First-principles data

atomic Cl adsorbed on Rh(111) precovered with 6.0 Cl per nm², 1.01 nm² cell by RPBE//rev-vdW-DF2 (remark: the same calculation in rev-vdW-DF2 missed its lab check on clean surfaces) -> adsorbate binding energy (negative = attractive) -2.36 eV, weakening of adsorption relative to the clean surface (positive if weaker) 0.59 eV